First-principles data

tetragonal Ba<sub>2</sub>TiGeO<sub>6</sub> [P4/mmm] by HSE12s => strong optical absorption onset E<sub>onset</sub> at 10 μm⁻¹ 4.741 eV, reflectance at 589 nm 13.96 %, refractive index n (λ = 589 nm) 2.193, absorption index k at 589 nm 0.000, refractive index n (λ = 193 nm) 1.761, absorption index k at 193 nm 0.762
tetragonal ZrSnSi<sub>2</sub>O<sub>8</sub> [I-4], +1.5% biaxial strain parallel to (001) by MS-B86bl (remark: doubtful) => harmonic average of the effective mass of holes over crystal directions 1.639 m_e
W₂ReS₆ [P6̄m2] by optB88-vdW => DOS within ~0.2 eV of E<sub>F</sub> 0.418 states/eV per atom
Au3Bi3Te5Se [Cm] by PBEsol (remark: doubtful: the cells may differ in a second way, such as a distortion that only some of them made, so their differences needn't come from the stated change) => atomic volume 29.5 Å^3/atom
MnFe2Si [Fm-3m], +1.5% biaxial strain in the (001) plane by MACE-MPA-0 (machine-learned potential) => elastic strain energy 4.312 meV atom⁻¹, mean in-plane stress (negative in compression) 4.197 GPa
monoclinic CrAu<sub>5</sub> [C2/m], under uniaxial strain of -1% in the [001] direction by PET-OMat-S (machine-learned potential) => atomic volume 17.3 Å^3/atom
orthorhombic ordered NbPdGe<sub>0.5</sub>Si<sub>0.5</sub> [Pmc2<sub>1</sub>] by PBEsol => bulk modulus B 205 GPa
tetragonal CoPt<sub>2</sub>Pd<sub>5</sub> [I4/mmm], spins antiparallel between neighbouring (101) planes by r2SCAN => theoretical band-gap energy 0.00 eV